Calculations on Cr₃Ru intermetallic [Pm3̄n, cubic] (constrained to the Cr₃Co lattice) with PBEsol+SOC yield a total magnetic moment per atom of 0.0 Bohr magnetons per atom.
Calculations on C₃H₅N₅ [P2₁/c, monoclinic] (at p = 1 GPa) with HSE06+D3(BJ) (remark: without LO-TO splitting) yield a highest optical phonon frequency at Γ of 3329 cm-1.